DFT results

1. Ca2Co4Ge3P [P4mm, #99], neutral vacancy on the cobalt sublattice (next to 4 Ge), 40-atom cell: PBEsol+DMFT largest screened d-shell local moment in the paramagnetic phase 0.286 μB, largest unscreened (instantaneous) d-shell local moment 1.395 μB
2. CaMnSb2(101) surface [P4/nmm, #129], 7.9 Å film: PBEsol+DMFT (remark: not the ground state) largest screened d-shell local moment in the paramagnetic phase 3.069 μB, largest unscreened (instantaneous) d-shell local moment 3.309 μB
3. CaMnF6 [Fm-3m, #225], antimony-for-calcium substitution, 1 in 4: PBEsol+DMFT largest screened d-shell local moment in the paramagnetic phase 3.927 μB, largest unscreened (instantaneous) d-shell local moment 3.982 μB
4. NiAgCu4 [P-3m1, #164]: PBEsol+DMFT largest screened d-shell local moment in the paramagnetic phase 0.251 μB, largest unscreened (instantaneous) d-shell local moment 1.010 μB, mass enhancement m*/m 1.608
5. MnCoPtAl [F-43m]: PBEsol+DMFT largest screened d-shell local moment in the paramagnetic phase 3.689 μB, largest unscreened (instantaneous) d-shell local moment 3.823 μB
6. TaRuCoGa [F-43m, #216]: PBEsol+DMFT largest screened d-shell local moment in the paramagnetic phase 0.577 μB, largest unscreened (instantaneous) d-shell local moment 1.494 μB
7. MnGe [P6/mmm, #191]: PBEsol+DMFT largest screened d-shell local moment in the paramagnetic phase 1.816 μB, largest unscreened (instantaneous) d-shell local moment 2.546 μB
8. Sr3TiFe2O9 [P-3m1, #164]: PBEsol+DMFT largest screened d-shell local moment in the paramagnetic phase 3.777 μB, largest unscreened (instantaneous) d-shell local moment 3.936 μB
9. VMo7 [R-3m], neutral V vacancy, 32-atom cell: PBEsol+DMFT largest screened d-shell local moment in the paramagnetic phase 0.120 μB, largest unscreened (instantaneous) d-shell local moment 1.861 μB
10. V2Ti2O7 [C2/m, #12]: PBEsol+DMFT largest screened d-shell local moment in the paramagnetic phase 1.945 μB, largest unscreened (instantaneous) d-shell local moment 2.150 μB
11. BaRhBiO6 [P312, #149], neutral interstitial rhodium, 27-atom cell: PBEsol+DMFT largest screened d-shell local moment in the paramagnetic phase 0.644 μB, largest unscreened (instantaneous) d-shell local moment 1.396 μB
12. Sc3FeC3 [Cmcm, #63], neutral vacancy on the iron sublattice, 28-atom cell: PBEsol+DMFT largest screened d-shell local moment in the paramagnetic phase 0.642 μB, largest unscreened (instantaneous) d-shell local moment 1.779 μB